Computed values

Within DFT-PBEsol, Ag$_{5}$Cu$_{4}$ intermetallic [Fmm2] is found to have a softest optical mode frequency at q = 0 (negative if unstable) of 75.78 cm^-1.